Co in place of one Cu atom in the top plane of the Cu(111) surface
functional: RPBE on rescaled rev-vdW-DF2 geometries
remark: the same calculation in rev-vdW-DF2 missed its lab check on pure metals
Co-for-Cu replacement energy (reference states: ferromagnetic solid for Co, elemental solid for Cu): 0.88 eV

formation of Ir(CO)$_3$* and CH$_2$CHCH$_2$* from Ir(CH$_2$CHCH$_2$)(CO)$_3$* on the (111) facet of Ir already carrying 3.1 CH$_2$CHCH$_2$* per nm², supercell area of 1.61 nm²
functional: harmonic transition-state theory on rev-vdW-DF2
remark: this method missed its lab check on clean surfaces' barriers; the barrier may be far too high, as the path may not begin at the reactant's lowest pose; may be too fast, as any rise to the separated fragments isn't counted
log10(reaction probability per collision from the gas) at 300 °C, site blocking by the layer ignored: 0.0

palladium monosilicide (PdSi) [Pnma, No. 62], isolated 1.68 nm thick (100) slab, 24 atomic planes, Si termination top and bottom, bulk-truncated d$_{12}$(Si–Pd) = 0.97 Å, 300 K, I ∥ [001]
functional: PBEsol on rescaled r2SCAN geometries
remark: not checked against measurements
ballistic Landauer conductance per width: 8.05 G₀/nm
ballistic electrical conductance divided by cross-section area: 0.374 ×10¹⁵ S/m²
area-normalized ballistic conductance relative to bulk: 0.808
conductivity ratio σ/σ$_{bulk}$ assuming equal, constant relaxation times: 0.478

encounter complex of Ru(CO)$_3$ and SiHCl$_3$ en route to the oxidative-addition product RuH(SiCl$_3$)(CO)$_3$ in the gas phase, singlet spin state
functional: ωB97X-V
d(Ru–Cl) of the shorter extra bond linking the two reactants: 2.56 Å
Mayer bond order of the shorter additional Ru-Cl bond between the two reactants: 0.29
d(Ru–Cl) of the longer extra bond linking the two reactants: 2.94 Å
bond order (Mayer) of the longer extra ruthenium–chlorine bond joining the two reactants: 0.13
sum of Hirshfeld atomic charges Σq over the fragment from reactant 1: -0.19 e

the gas-phase dissociative electron attachment e⁻ + CoCp(CO)(NCMe) → Co(CO)(NCMe)⁻ (rearranged) + Cp, NCMe: acetonitrile
functional: ωB97M-V//ωB97X-D3(BJ)
remark: not checked against measurements; the double hybrid and the other functionals disagree; a ground state's spin is unsure; spin-contaminated
0 K thermochemical threshold energy: 2.19 eV

(2×2)-O/Ru(0001), 0.25 ML in hcp hollow sites, band of the symmetric Ru-O stretch of O bonded to Hf and two Ru (one mode per cell) at the reacting site after the step HfCl4 → HfCl3* + Cl*, 1.0 nm² surface cell
functional: r2SCAN+rVV10
remark: the product may have lower forms
mean length of the bonds involved in the stretch: 2.204 Å
longitudinal Cartesian force constant between the bonded atoms: 1.9 eV/Å²

gaseous B(NCO)3, name: tris(isocyanato)borane
functional: binary-encounter-Bethe (BEB) theory on G0W0 levels//ωB97X-D3(BJ)
remark: not checked against measurements
electron energy at the ionization cross section maximum: 92 eV

α-cristobalite SiO$_2$(101) surface with 4.9 single silanol groups per nm², band of the bend of OH bonded to Hf and Si (the higher in wavenumber of 2 such; one mode per cell) at the reacting site before the step Hf-O-H* + SiMe3(NMe2) → Hf-O-SiMe3* + HNMe2 (earlier: HfCl4 binds at O-H and loses Cl as HCl, then H2O replaces the grafted group's Cl with OH, releasing HCl (three times)), 1.6 nm² surface cell
functional: DFT-PBEsol
remark: not checked against measurements; rough, from few k-points
IR band intensity per simulation cell (sum over both field directions parallel to the surface): 340 km/mol

a single Ru adatom at a close-packed step of Ni(100)
functional: transition-state theory on r2SCAN+rVV10 with RPBE's prefactor
remark: this method missed its lab check on barriers; the adatom is metastable, as it's lower once it enters or rearranges the surface
per-path rate constant for hopping along the foot of the step at 25 °C: 19000 s⁻¹
per-path rate constant for hopping along the foot of the step at 100 °C: 860000 s⁻¹
per-path rate constant for hopping along the foot of the step at 250 °C: 6.7e+07 s⁻¹
per-path rate constant for hopping along the foot of the step at 400 °C: 7.5e+08 s⁻¹

Ge(100)-(2×1), with one OH and one H on each dimer, and every OH on the same side of the row, band of the C-H stretch of CH2 bonded to C and N (mixed with the symmetric C-H stretch of CH3 bonded to N; the lower in wavenumber of 2 such; one mode per cell) at the reacting site after the step O-H* + Hf(NEtMe)4 → O-Hf(NEtMe)3* + HNEtMe, 1.3 nm² cell
functional: r2SCAN+rVV10
remark: not checked against measurements; the product may have lower forms
absolute IR intensity A per cell (E-field perpendicular to the surface): 6.0 km/mol

tantalum disilicide (TaSi$_2$) [P6$_2$22, No. 180], vacancy-assisted Ir migration, substitutional on the Si site, paired with a Si vacancy, chemical potentials limited by the elemental phases or spontaneous vacancy formation, competing compounds neglected
functional: optB86b-vdW on r2SCAN geometries
remark: the same calculation in r2SCAN missed its lab check; diffusion in real samples may be far faster
Q with thermal equilibrium vacancies (Ta-rich limit): 1.92 eV
Q with thermal equilibrium vacancies (Si-rich limit): 2.60 eV

HZO (HfZrO$_4$) [Pc, No. 7], C–N defect pair (C$_{O}$–N$_{O}$), polar orthorhombic phase, Hf and Zr in alternate (001) planes, charge 0, spin 1/2, on the O site with 2 Hf and 2 Zr at a mean 2.19 Å and the O site with 2 Hf and 2 Zr at a mean 2.19 Å, about C1 symmetry, nucleus: Hf with 6 O at 2.03 to 2.39 Å and 1 C at 2.60 Å, 2.6 Å from the atom with the most spin
functional: DFT-HSE06
remark: the isotropic part lacks core polarization
¹⁷⁷Hf A-tensor eigenvalue of smallest magnitude: 26.8 MHz
¹⁷⁷Hf A-tensor eigenvalue of intermediate magnitude: 28.2 MHz
¹⁷⁷Hf A-tensor eigenvalue of largest magnitude: 46.1 MHz